DFT results

Sc2AlN3 (space group Immm) (+3% biaxial strain in the (001) plane) was studied in r²SCANh, where its calculated band gap E_g equals 1.57 eV.
Within HSE06, C40 WSi2 (+2% biaxial strain in the (11-20) plane) is found to have a calculated band gap E_g of 0.47 eV. Measurements on WSi2 (hexagonal, P6222) find a band gap of 0.4 eV (film, resistivity vs temperature).
tetragonal Tl2CrMnCl6 (space group P4/mmm) was studied in PBE, where its V/N equals 25.3 Å³/atom.
tetragonal ordered Ge0.25Si0.75 (space group P-4m2) (+2% biaxial strain in the (100) plane) was studied in GFN1-xTB (tight binding), where its energy relative to the unstrained structure equals 8.767 meV/atom and its direction-averaged in-plane stress σ_ip (positive for tension) equals 3.024 GPa.